With r2SCAN, we obtain for Mg segregant at the Al-terminated Cu(111)/α-Al2O3(0001) coincidence interface (one solute per 0.72 nm² of interface, lattice-matched at 13:4 surface cells with a 13.9° twist, mismatch strain of -4.2% and -4.2% taken up by Al2O3) (remark: not checked against measurements; an idealized interface, with no sites tried inside the Al2O3; the cell's two interfaces act on each other across the thin layer) a solute segregation energy to the lowest-energy site from a substitutional site in bulk Cu (negative if bound) of -2.25 eV.
Calculations on fcc Cu Σ3(112)[1-10] symmetrical tilt grain boundary with Pd solute (one impurity atom per 0.63 nm²) with PBEsol (remark: the same calculation in r2SCAN missed its lab check) yield a solute segregation energy to the lowest-energy site from a substitutional site in bulk Cu (negative if bound) of -0.13 eV.